formula; symmetry; case; functional; N(E) within ~0.2 eV of E_F [states/eV per atom]; spin polarization around the Fermi energy [%]; largest single-site spin moment (m_max) [Bohr magnetons]
Ir2CoAl; P3m1; (11-20) surface, 8.1 Å film; mBEEF; 0.830; -4.83; 1.775